Simulation summary

According to HSE06 on r2SCAN geometries, an O atom (bonded to 3 In and 2 Zn; to 3 In and 1 Zn without the defect; 3.98 Å from the defect) at an O vacancy (charge +2; the missing O was bonded to 2 In and 1 Zn; nearest metals In at 2.0 Å, In at 2.1 Å, Zn at 2.3 Å, Ga at 3.1 Å and Zn at 3.2 Å) in amorphous InGaZnO4 of low density (5.24 g/cm³) (remark: such values missed their lab check; a learned potential made the glass; includes a lasting rearrangement of the glass) has a C_Q (e²qQ/h) of ¹⁷O of -0.57 MHz.

According to HSE, a substitutional Zn impurity neighboring the O interstitial in diamond cubic silicon (charge -1, spin 1/2, about Cs symmetry, nucleus: Si with 4 Si at 2.35 to 2.36 Å, 7.27 Å from the atom with the most spin) has a ∫(ρ↑ − ρ↓) dV over the atom's Voronoi cell of 0.035 electrons, a PAW-sphere s spin population of the atom of 0.004 electrons, a p-projected spin magnetization within the atom's PAW sphere of 0.010 electrons and a d-projected spin magnetization within the atom's PAW sphere of 0.001 electrons.

At the r2SCAN with semicore states level, an O atom (bonded to 2 In and 1 Ga at 1.86 to 2.13 Å) in amorphous In-Ga-Zn oxide (In:Ga:Zn = 2:2:1) (defect-free, quenched sample 7) (remark: such values missed their lab check; a learned potential made the glass) shows a C_Q (e²qQ/h) of ¹⁷O of 5.84 MHz.

According to DD-RSH-CAM, a Ti-for-Sc substitution in monoclinic Al₇N₈Sc (Cm) (ordered phase of the alloy) (remark: this method missed its lab check on levels) has a PL band width W(300 K) for hole capture by the 0 state of 0.71 eV.